Q: What does HSE06+D3(BJ) give for a neutral In interstitial (Inᵢ) in triclinic In₂Ga₂Se₅Te (space group P1) (30-atom supercell, elemental reference states) (remark: doubtful: it includes the strain energy of another functional's geometry)?
A: The formation energy is 0.78 eV.